Y3La2SbO8I2 (I4mm); SevenNet-l3i5 (machine-learned potential); volume: 19.5 Å³ per atom
BaSr3O8 (Immm); SevenNet-l3i5+D3(BJ) (machine-learned potential); volume: 14.8 Å³ per atom
In5NP2Sb2 (R3m); PBEsol; volume: 26.6 Å³ per atom
RuCo2Cu4Au2 intermetallic (Immm); r2SCAN; volume: 13.3 Å³ per atom